Simulation summary

r2SCAN+rVV10 predicts that the band of the scissor of NH2 bonded to Hf and Si (3 modes per cell) at the reacting site before the step N-HfCl3* + N2H4 → N-HfCl2(NHNH2)* + HCl (earlier: HfCl4 binds at N-H and loses Cl as HCl) on β-Si3N4(0001) with surface densities of 6.0 nm⁻² for NH2 and 6.0 nm⁻² for NH (1.5 nm² cell) (remark: such values missed their lab check in r2SCAN+rVV10) has a harmonic wavenumber (intensity-weighted mean) of 1564 cm-1 and a harmonic wavenumber with D in place of H of 1156 cm-1.